gas-phase reaction HfI4 + Si(CH3)(OSiH3)3 → Hf(CH3)I3 + SiI(OSiH3)3, second reactant: a molecular model of a methyl; surface modeled: a low-k organosilicate by transition-state theory with Eckart tunneling on r2SCAN-D4//ωB97X-D3(BJ) (remark: not checked against measurements; another of the model's groups binds in the highest saddle, which may lie too low) => log10(k∞/cm³ molecule⁻¹ s⁻¹) at 100 °C -38.9, log10(k∞/cm³ molecule⁻¹ s⁻¹) at 200 °C -34.2, log10(k∞/cm³ molecule⁻¹ s⁻¹) at 300 °C -31.0, log10(k∞/cm³ molecule⁻¹ s⁻¹) at 400 °C -28.8
Ge-doped Ru(0001) (one substitutional dopant, site 4.2 Å below the surface) by RPBE on rescaled rev-vdW-DF2 geometries (remark: the same calculation in rev-vdW-DF2 missed its lab check on pure metals) => E_f(Ge_Ru) with respect to solid Ge and Ru 0.28 eV
elementary step MoOBr3* + * → MoOBr2* + Br* on Mo3Si(110) with Si termination by rev-vdW-DF2 (remark: this method missed its lab check; no saddle, as the path falls straight to the products) => activation energy along the proposed path, from the adsorbed reactant 0.02 eV
fluorinated α-Al2O3(0001), with 15.3 bridging F per nm², after adsorbing 2.9 HF per nm², 1.37 nm² cell by r2SCAN+rVV10 (remark: a rebuilt layer, which a real surface needn't reach; from a provisional projection) => mean ICOHP of the intact back bonds to F, O before the modification (lifted surface Al bonded to 2 F of the added atoms) -5.36 eV, mean ICOHP of the intact back bonds to F, O after the modification (lifted surface Al bonded to 2 F of the added atoms) -5.20 eV
N_O defect in amorphous In2O3, in place of an O atom that had three In neighbors at 2.04, 2.05 and 2.10 Å, Fermi level at the bottom of the conduction band, with 1/2 N2 and 1/2 O2 as references by DD-PBE0 (remark: a learned potential made the glass; not checked against measurements, and a related check on crystals missed; one site in one model; may include the glass's own relaxation) => defect formation energy, q = +1 4.61 eV, defect formation energy, q = -1 3.91 eV
beta-Si3N4 (0001) with 6.0 OH and 6.0 NH groups per nm², reaction O-H* + Ru(PhEt)(Et-chd) → O-Ru(Et-chd)(PhEt·H)* (Ru(PhEt)(Et-chd) = (1-ethyl-1,4-cyclohexadiene)(ethylbenzene)ruthenium), 1.50 nm² supercell, gas pressure 10 Pa by transition-state theory on r2SCAN+rVV10 (remark: this method missed its lab check on sticking probabilities; a lower path may exist; the slab has a lower form; with estimated vibrations) => log10 A (s⁻¹), reaction from the adsorbed state, 250 °C 12.5, log10 of the rate constant from the adsorbed state in s⁻¹ at 250 °C -0.4
adsorbed CH3CH on Rh(111) by rev-vdW-DF2 (remark: some starts fell apart, so it may be short-lived) => closest C(ads)–Rh(surf) contact 2.02 Å, closest H(ads)–Rh(surf) contact 1.72 Å, maximum C–H bond distance in the adsorbate 1.25 Å, C–C bond distance in the adsorbate 1.51 Å
the gas-phase insertion TaI5 + SiF2 → Ta(SiF2I)I4 by ωB97X-D3(BJ) => length of the reacting Ta–I bond in the first reactant 2.61 Å, Mayer bond order of the reacting Ta-I bond in the first reactant 1.26, first reactant's Hirshfeld charge on tantalum 0.34 e
Co interstitial in a-Si3N4, charge state q = -1, lowest-energy site per supercell, averaged over supercells by DFT-r2SCAN (remark: this method missed its lab check; a learned potential made the glass; the guest binds to a flaw of the glass in some cells) => shortest interatomic distance from Co 2.07 Å
amorphous InGaZnO4 of low density (5.53 g/cm³), Ga atom (bonded to 4 O at 1.84 to 1.91 Å), defect-free, quenched sample 8 by DFT-r2SCAN (remark: such values missed their lab check; a learned potential made the glass) => ⁷¹Ga C_Q 12.5 MHz, EFG asymmetry parameter η 0.82
SiICH3 adsorbed on Si-terminated t-WSi2(112) by rev-vdW-DF2 => net QTAIM charge on the adsorbate 0.08 e, work function change upon adsorption at one adsorbate per 1.24 nm² 0.00 eV, highest-frequency harmonic mode of the adsorbate 3027 cm^-1
adjacent Se vacancies in the same plane of free-standing monolayer 1T-HfSe2 by rev-vdW-DF2 (remark: depends on the cell's size; not checked against measurements) => ΔHf (neutral, Δμ_Se = 0, bulk Se reference) 5.70 eV, neutral defect formation energy (Hf-rich) 1.87 eV, neutral defect formation energy (Se-rich) 5.70 eV
nickel monoaluminide (NiAl) (space group Pm-3m, no. 221), C atoms randomly occupying interstitial sites, concentration of 11.8 per 100 lattice sites, initially placed at the site identified by a DFT search, no lattice vibrations, isotropic average by r2SCAN + Kubo-Greenwood on PBEsol geometries (remark: not checked against measurements; the interstitials may not be on their most stable site; another site could change it twofold or more; many interstitials left their starting site; the lattice partly rebuilt itself on relaxing; a cell changed shape, which a film might not allow; not fully relaxed) => ρ0 139 micro-ohm cm, residual resistivity per unit defect concentration 12 μΩ cm per % of sites
gas-phase reaction CH3CH2I → C2H4 + HI by PBE0-D3(BJ) (remark: the same calculation in ωB97M-V missed its lab check on main-group barriers) => ΔH‡_298 (single step) 213.6 kJ/mol, single-step activation entropy at 298 K and 1 bar 9 J/(mol K)
Ca2Pd2Ga (space group C2/c, no. 15), crystal structure from r²SCAN, cell edges b, c, a in order of increasing length by PBEsol + Boltzmann transport with a constant mean free path (remark: the same calculation in r2SCAN missed its lab check; the mean Hall coefficient's sign depends on the scattering that is assumed; so anisotropic that a polycrystal's value can lie far from the mean) => ordinary Hall effect (OHE) coefficient averaged over orientations at 295 K (weak field, negative for electrons) 1.79 ×10⁻¹⁰ m³/C
clean Cu(100), ordered monolayer of the phosphonic acid C18H39O3P (R-PO(OH)2 → RPO3* + H2, R = octadecyl), molecular coverage 5.26 nm⁻², 2 per periodic cell by rev-vdW-DF2 (remark: this kind of calculation missed its lab check; such tilts were far too large) => average inclination of the tails to the substrate normal 28.5 °
conversion of [Mg(H2O)6]²⁺ to the neutral complex [Mg(C4H4O6)(H2O)5] in aqueous solution by uptake of C4H4O6²⁻ and loss of H2O, ligand, in any protonation state: L-tartrate by PBE0-D3(BJ)/SMD//B3LYP-D4 with 12 explicit outer waters (remark: the same calculation in ωB97M-V/SMD missed its lab check; the method's mean absolute error on like measurements is 2.2 log units) => log10 K_assoc at T = 25 °C 5.8
Si(100)-(2×1) passivated with one Cl per dimer atom (two per dimer), etch step (*Ge)(*Si)SiCl2 + Cl(g) → (*Si)SiCl3 + *Ge• (Cl• breaking the Si-Ge back bond, from the Si side; once the site has reacted with 1 Cl2; Ge in place of one of the site's Si neighbours), 1.18 nm² supercell by r2SCAN+rVV10 (remark: includes the strain of a crowded layer) => d(Si–Cl) of the new bond in the product 2.05 Å
interstitially dissolved F at the (011) twin boundary in NiSi of MnP type, Γ = 1/0.66 atoms/nm² by RPBE (remark: not checked against measurements) => solute-induced change in the work of separation per solute atom in the Rice-Wang model, lowest-energy site on either fracture surface (negative = embrittling) -4.70 eV
a-In-Zn-O (cation ratio In:Zn = 1:5), O atom (bonded to 4 Zn; 2.62 Å from the defect) at an O vacancy (charge +2; the missing O was bonded to 4 Zn; nearest metals Zn at 1.7 Å, Zn at 2.1 Å, Zn at 2.9 Å, Zn at 2.9 Å and Zn at 3.0 Å) by LAK on r2SCAN geometries (remark: such values missed their lab check; a learned potential made the glass) => nuclear quadrupole coupling constant C_Q of ¹⁷O -1.70 MHz
amorphous In-Ga oxide (In:Ga = 1:2), In atom (with a share of the trapped electrons; neighbours O at 2.21, 2.28, 2.32 and 2.48 Å; nearest metal Ga at 2.95 Å; 1.77 Å from the defect) at an O vacancy (charge 0; the missing O was bonded to 2 In and 2 Ga; nearest metals Ga at 1.8 Å, In at 1.8 Å, Ga at 2.2 Å, In at 2.8 Å and Ga at 3.5 Å) by r2SCAN ΔSCF (remark: not checked against measurements; a learned potential made the glass; includes a lasting rearrangement of the glass) => XPS chemical shift ΔEb of the In 3d level relative to its mean in the defect-free film -0.72 eV
V_O at the 180° domain wall parallel to (100) in the polar orthorhombic Pca2₁ phase of Hf0.5Zr0.5O2, wall: tetragonal pattern retained and polar layers in register, cation order: alternating planes along c, charge: 0, defect position: (0.25, 0.75, 0.25) in nonpolar parent cell, site: O (CN 3), wall area per defect: 51 Å², wall motion: O stays in its cation tetrahedron by HSE06 on r2SCAN+rVV10 geometries (remark: not checked against measurements; the wall slides freely from some places; the fixed cell favours places midway through a step; depends on the cell's width) => barrier to the wall stepping through the defect in the more favorable direction 0.072 eV, Ea for the wall step through the defect, harder direction 0.084 eV, maximum cumulative energy rise as the domain wall passes the defect, easier direction 0.430 eV, largest overall uphill energy for the domain wall to get past the defect, harder of the two directions 0.431 eV
vacuum-separated HfO2 (-101) slab containing 8 cation layers and constructed from the monoclinic structure (space group P21/c), after adsorption of 1 H2O per 35 Å² on each of the two surfaces by one-shot HSE06 on r2SCAN+rVV10 orbitals and geometries (remark: this method missed its lab check; sensitive to the arrangement of H; the k-mesh can miss a band edge) => ionization energy from the bulk VBM averaged over both surfaces 7.72 eV
hydroxylated monoclinic ZrO2(-111) with 4.5 bridging OH nm⁻², reaction HfCpCl3 → Hf(C5H5)Cl2* + Cl* (HfCpCl3 = trichloro(cyclopentadienyl)hafnium), 1.33 nm² supercell, gas pressure 10 Pa by transition-state theory on ωB97M-V//r2SCAN+rVV10 (remark: r2SCAN+rVV10 missed its lab check on sticking probabilities; includes a rearrangement of the surface) => activation energy of the reaction from the adsorbed state, from the local Arrhenius slope at 250 °C 0.82 eV, log10 of the rate constant from the adsorbed state in s⁻¹ at 250 °C 4.4, lg(rf / s⁻¹) per site, reverse reaction excluded, T = 250 °C 3.9